DFT-r2SCAN run on MoSeTe, sheet, two monolayers stacked with a 180° twist, tellurium over hollow sites (remark: doubtful) finished: EA = 5.0 eV
DFT-r2SCAN run on ordered Cs0.5Rb0.5CuS2 (Amm2, no. 38), periodic 3/3 multilayer finished: E_form = -0.7 eV/atom
AM05 run on ordered CdMg0.5Zn0.5AsI (Pm, no. 6), periodic 2/2 multilayer finished: V/N = 33 Å3/atom
SevenNet-l3i5+D3(BJ) (machine-learned potential) run on BiSbSe3, sheet, parallel-stacked bilayer, Se on top of Se finished: binding energy per unit area between the two layers = 0.203 J m-2
DFT-r2SCAN run on Nb2CN (P-6m2, no. 187), periodic 4/4 multilayer finished: V/N = 11 Å3/atom
PET-MAD-S 1.6 (machine-learned potential) run on In4Al2PNSb4 (P-4m2, no. 115), periodic 1/1 multilayer finished: E_form = -0.1 eV/atom
AM05 run on ordered Cd0.5Zn0.25Hg0.25S0.5Se0.5 (R3m, no. 160), periodic 2/2 multilayer finished: theoretical electronic band gap = 0.2 eV
DFT-r2SCAN run on Ti2W2CN (Imm2, no. 44) finished: E_form = -0.6 eV/atom
DFT (LDA) run on RuCoZnGe (F-43m, no. 216) finished: DOS near EF (about ±0.4 eV) = 0.484 states/eV per atom
DFT-PBE run on Mg3S2Se (P-3m1, no. 164) finished: theoretical density = 3.181 g/cm3, mean nearest-neighbour (NN) spacing = 2.647 angstrom, a = 3.760 angstrom, unit cell dimension c = 9.212 angstrom, average nearest-neighbor distance around Mg (CN = 6) = 2.659 angstrom
HSE06@PBE run on AsSbSe2Te, sheet, two layers, turned 180°, Se over Te finished: theoretical electronic band gap = 0.8 eV
DFT-PBEsol run on Al4SbAsBi2 (P-4m2), 3 + 3 superlattice finished: V/N = 29 Å3/atom
DFT-PBE run on CdSnNP (P3m1, no. 156) finished: DOS near EF (about ±0.4 eV) = 0.456 states/eV per atom
DFT-PBEsol run on NbVO4 (Pmn21, no. 31), periodic 2/2 multilayer finished: net magnetization = 0.3 μ_B/atom
revPBE run on ordered In0.5Al0.5P (P-4m2, no. 115) finished: theoretical electronic band gap = 1.6 eV [experiment: In0.5Al0.5P (alloy, F-43m): smallest direct gap = 2.61 eV (film, 6e+17 carriers per cm³, p-type cladding layer in laser structure, photoreflectance)]
DFT-PBE run on MnFeCo (I4mm, no. 107) finished: DOS near EF (about ±0.4 eV) = 1.019 states/eV per atom, spin polarisation near the Fermi level = 32.24 %, largest single-site spin moment (m_max) = 2.528 Bohr magnetons
DFT (LDA) run on ZrS2, sheet, 180°-twisted bilayer, S-on-S stacking finished: IP = 6.7 eV
r2SCAN+D3(BJ) run on Bi2Te2S, sheet, parallel-stacked bilayer, Te on top of Te finished: binding energy per unit area between the two layers = 0.186 J m-2
DFT-HSE06 run on B2 KCl finished: theoretical electronic band gap = 6.2 eV [experiment: KCl (NaCl structure, Fm-3m): band gap = 8.5 eV (approximate value)]
DFT-r2SCAN run on TaNbCN (Pmm2, no. 25), periodic 1/1 multilayer finished: DOS near EF (about ±0.4 eV) = 0.483 states/eV per atom
PET-OMAD-S (machine-learned potential) run on SrLaGe4 (P6/mmm), 2 + 2 superlattice finished: E_form = -0.6 eV/atom
DFT-r2SCAN run on ordered InP0.5Sb0.25As0.25 (P-4m2, no. 115), periodic 2/2 multilayer finished: V/N = 29 Å3/atom
PBE+D3(BJ) run on ScBiSe2Te, sheet, parallel-stacked bilayer, Te on top of Sc (remark: doubtful) finished: EA = 6.0 eV
PET-OMAD-S (machine-learned potential) run on CuIr (P4/mmm), 1 + 1 superlattice finished: K0 = 234 GPa
DFT-PBEsol run on wurtzite AlAs (P63mc) finished: theoretical density = 3.685 g/cm3, a = 4.011 angstrom, unit cell dimension c = 6.591 angstrom, average nearest-neighbor distance around Al (CN = 4) = 2.461 angstrom [experiment: AlAs (F-43m): density = 3.73 g/cm³ (300 K)]
MACE-MPA-0 (machine-learned potential) run on GaNiZn2Sb2 (P-4m2, no. 115), periodic 1/1 multilayer finished: E_form = -0.1 eV/atom
GW (G0W0 from PBE) run on ordered In0.25Ga0.25Al0.5N (I-4, no. 82), periodic 1/1 multilayer finished: theoretical electronic band gap = 3.1 eV
PBE+D3(BJ) run on TiS2, sheet finished: a = 3.366 angstrom, mean nearest-neighbour (NN) spacing = 2.415 angstrom, thickness between the outermost atoms = 2.868 angstrom
PET-MAD-S 1.6+D3(BJ) (machine-learned potential) run on Zn2GeSe2S2 (Fmm2, no. 42), periodic 1/1 multilayer finished: modulus of rigidity (Hill average) = 26.27 GPa, Young's modulus (Voigt–Reuss–Hill average) = 66.23 GPa, highest zone-center phonon frequency of the computed cell = 364.6 1/cm, Poisson's ratio (Voigt–Reuss–Hill average) = 0.261, vL (polycrystal) = 4.240 km s⁻¹, shear sound speed (polycrystalline) = 2.412 km s⁻¹
DFT-PBE run on WSTe, sheet (remark: doubtful) finished: EA = 3.1 eV
SevenNet-l3i5 (machine-learned potential) run on GaAlO3 (Cm, no. 8) finished: E_form = -2.4 eV/atom
DFT-PBE run on HgMgSe2 (P63mc) (remark: doubtful: it includes the strain energy of another functional's geometry) finished: E_form = -0.7 eV/atom